tetragonal NaAlI4 [I-4, no. 82] by r2SCAN → E_f -1.18 eV atom⁻¹
orthorhombic Pd3Au2Al [Cmmm, no. 65] by PBEsol → volume per atom 15.2 Å³/atom
orthorhombic Pd5Ag3 [Amm2, no. 38] by HSE06 (remark: doubtful: it includes the strain energy of another functional's geometry) → E_f -0.09 eV atom⁻¹
CrSCl [Pmmn], sheet, 1 layer by r²SCAN+rVV10 → mean NN distance 2.369 Å, thickness t measured between outermost atomic centres 5.320 Å, unit-cell parameter a 3.423 Å, b lattice parameter 4.752 Å
trigonal Y3As2Bi [P-3m1, no. 164], (10-10) surface, 10.7 Å film by WC → density of states within about 0.2 eV of the Fermi energy 0.290 states/eV per atom
orthorhombic Sr6TiMnSn2O14 [Amm2, no. 38] by HSE06 → net magnetic moment μ 0.12 Bohr magnetons per atom
tetragonal TaMoN [P4/nmm, no. 129], (110) surface, 6.5 Å film by HSE06 (remark: doubtful: it includes the strain energy of another functional's geometry) → γ_surf 2.68 J/m²
cubic MgRh2In [Fm-3m, no. 225] by r2SCAN → volume per atom 15.6 Å³/atom